DFT results

## O<sub>9</sub>Te<sub>2</sub>V<sub>2</sub> (Fdd2)
DFT-PBEsol results
formation energy: -1.8 eV per atom